{"compound": "dimer-reconstructed clean (100) surface of silicon, p(2×2) with buckled dimers", "system": "etch step SF6(g) → 3 F (each on 1 Si) + SF3 (on 1 Si) (SF6 breaking its S-F bond), 1.18 nm² supercell", "method": "RPBE//r2SCAN+rVV10", "remark": "not checked against measurements", "activation barrier relative to the adsorbed state [eV]": 0.34, "E_TS − E_separated reactants [eV]": 0.48, "energy barrier for the back reaction [eV]": 8.33, "overall barrier (largest rise from any state to a later one) [eV]": 0.48}
{"compound": "amorphous SiO2 surface with an OH density of 4.1 nm⁻²", "system": "reaction O-H* + SiMe3Cl → O-SiMe2Cl* + CH4 (first ligand exchange), 1.45 nm² supercell", "method": "rev-vdW-DF2//r2SCAN+rVV10", "remark": "r2SCAN+rVV10 missed its lab check on barriers; one patch of a glass that a learned potential made", "activation barrier relative to the adsorbed state [eV]": 2.01, "E_TS − E(separated reactants) [eV]": 1.19, "reverse activation energy from the adsorbed products [eV]": 3.00, "effective energy barrier including the desorption step (largest climb from any state to any later state) [eV]": 2.01}